Simulation summary

low-cristobalite SiO2(101) (single-silanol coverage: 4.9 nm⁻²), band of the O-H stretch of hydrogen-bonded OH bonded to Si (the higher in wavenumber of 2 such; one mode per cell) at the reacting site before the step Ge-O-H* + HfCl4 → Ge-O-HfCl3* + HCl (earlier: GeCl4 binds at O-H and loses Cl as HCl, then H2O replaces the grafted group's Cl with OH, releasing HCl (three times)), lateral cell size 1.6 nm² / rev-vdW-DF2 (remark: not checked against measurements) / IR band intensity per simulation cell (electric field along the surface normal): 170 km/mol